Calculated properties

PBEsol predicts that a sheet of ZnCoBr₄ has a largest atomic spin magnetic moment of 2.369 Bohr magnetons.

LDA predicts that PbFCl-type PrOCl (space group P4/nmm) has a largest atomic spin magnetic moment of 1.948 Bohr magnetons.

LDA gives rhombohedral BiFeO3 (space group R3c) a largest atomic spin magnetic moment of 3.867 Bohr magnetons. In experiments on BiFeO3 (R3c), the ordered moment is 3.7 μB (perovskite, for Fe, neutron diffraction).

PBE predicts that an arsenic substitutional on sulfur in rock salt BaS (space group Fm3̄m) (1 in 16) has a largest atomic spin magnetic moment of 0.815 Bohr magnetons.